Computed values

Cu(111) on a ScN(001) substrate by r²SCAN+rVV10 with HSE06 band edges => electron injection barrier -0.20 eV
film of ZrSi(010) on LaCuOS(101) by r²SCAN+rVV10 with HSE06 band edges (remark: this method failed a lab check: a barrier's change between two metals on one substrate) => electron injection barrier 1.34 eV, hole injection barrier 1.52 eV
TiB contact to SiGe(110) by r²SCAN with HSE06 band edges (remark: this method failed its lab check) => electron injection barrier 0.64 eV, hole injection barrier 0.39 eV
film of Co2FeAl(110) on Ba3As2O8(01-12) by r²SCAN+rVV10 with HSE06 band edges (remark: this method failed a lab check: a barrier's change between two metals on one substrate) => electron injection barrier 1.88 eV, hole injection barrier 4.39 eV
Pmn21 WTe2(001) on P63mc BeO(10-10) by r²SCAN+rVV10 with HSE06 band edges (remark: this method failed a lab check: a barrier's change between two metals on one substrate) => electron injection barrier 5.55 eV, hole injection barrier 4.04 eV
GaS monolayer in contact with Cu(100) by r²SCAN+rVV10 with HSE06 band edges (remark: this method failed a lab check: a barrier's change between two contacts, against spectra) => electron injection barrier 0.584 eV, hole injection barrier 2.691 eV
α-FeSi2 contact to Si(100), with W segregation by r²SCAN with HSE06 band edges (remark: this method failed its lab check) => electron injection barrier 0.59 eV, hole injection barrier 0.53 eV
P63/mcm Hf5Si3(10-10) on Pm-3m SrTiO3(110) by r²SCAN+rVV10 with HSE06 band edges (remark: this method failed a lab check: a barrier's change between two metals on one substrate) => electron injection barrier 0.08 eV, hole injection barrier 3.25 eV
NbN contact to ZnSe(001) by r²SCAN with HSE06 band edges (remark: this method failed a lab check: a barrier's change between two contacts on one III–V crystal; this method failed a lab check: a barrier's change between two nitrides or other such compounds on Si or Ge) => electron injection barrier 1.20 eV, hole injection barrier 1.09 eV
Au3Zn contact to AlGaN2(10-10) by r²SCAN with HSE06 band edges (remark: this method failed its lab check) => electron injection barrier 1.95 eV, hole injection barrier 2.24 eV
Zr6FeAl2 contact to SiGe(110) by r²SCAN with HSE06 band edges (remark: this method failed its lab check) => electron injection barrier 0.58 eV, hole injection barrier 0.46 eV
Cu(001) on a baddeleyite-type ZrO2(−111) substrate by r²SCAN+rVV10 with HSE06 band edges => electron injection barrier 1.44 eV [expt.: Cu on ZrO2: Schottky barrier for electrons 3.25 eV (ALD film on (100) Si, internal photoemission)]
film of Cr3C2(100) on rhombohedral InSe(0001) by r²SCAN+rVV10 with HSE06 band edges (remark: this method failed a lab check: a barrier's change between two metals on one substrate) => electron injection barrier 0.52 eV, hole injection barrier 0.60 eV
a-Ta0.6Nb0.4O2.5 on a 4H-SiC substrate by r²SCAN with hybrid band edges (remark: a learned potential made the glass; this method failed a lab check: barrier for electrons) => electron tunneling barrier 0.204 eV
Ho contact to InAlP2(001) by r²SCAN with HSE06 band edges (remark: this method failed a lab check: a barrier's change between two contacts on one III–V crystal; this method failed a lab check: a barrier's change between two nitrides or other such compounds on Si or Ge; 4f levels left out) => electron injection barrier 0.49 eV, hole injection barrier 1.74 eV
film of In(101) on ScPO4(100) by r²SCAN+rVV10 with HSE06 band edges (remark: this method failed a lab check: a barrier's change between two metals on one substrate) => electron injection barrier 1.64 eV, hole injection barrier 5.07 eV
Ca5Si3 contact to Si(100), with Se segregation by r²SCAN with HSE06 band edges (remark: this method failed its lab check) => electron injection barrier 0.56 eV, hole injection barrier 0.56 eV
Cu contact to ZnO(000-1) by r²SCAN with HSE06 band edges (remark: this method failed its lab check) => electron injection barrier 0.39 eV, hole injection barrier 2.11 eV [expt.: Cu on ZnO: Schottky barrier for electrons 0.45 eV (300 K)]
P-31c Ti3O(10-10) on Pnma GdGaO3(110) by r²SCAN+rVV10 with HSE06 band edges (remark: this method failed a lab check: a barrier's change between two metals on one substrate; 4f levels left out) => electron injection barrier 1.69 eV, hole injection barrier 4.13 eV
Pm-3m MgAg(110) on P-43m Cu3NbSe4(110) by r²SCAN+rVV10 with HSE06 band edges (remark: this method failed a lab check: a barrier's change between two metals on one substrate) => electron injection barrier 0.59 eV, hole injection barrier 1.56 eV
film of TiGa3(101) on SiO2(100) [P41212] by r²SCAN+rVV10 with HSE06 band edges (remark: this method failed a lab check: a barrier's change between two metals on one substrate) => electron injection barrier 3.06 eV, hole injection barrier 4.49 eV
WIr3 contact to CdS(10-10) by r²SCAN with HSE06 band edges (remark: this method failed its lab check) => electron injection barrier 0.18 eV, hole injection barrier 1.98 eV
NiAl(110) on a K-terminated KMgF3(001) substrate by r²SCAN+rVV10 with HSE06 band edges (remark: the interface didn't stay intact) => electron injection barrier 3.85 eV
PdCoO2 contact to α-Ga2O3(0001) by r²SCAN with HSE06 band edges (remark: this method failed its lab check) => electron injection barrier 3.11 eV, hole injection barrier 1.51 eV [expt.: PdCoO2 on Ga2O3 (β): Schottky barrier for electrons 1.78 eV (single crystal, (-201) face, after 10^8 switching cycles)]